Computed values

## tetragonal AgCd15Ge15BiAs32 in P-4, #81
HSEsol results
enthalpy of formation: -0.11 eV atom⁻¹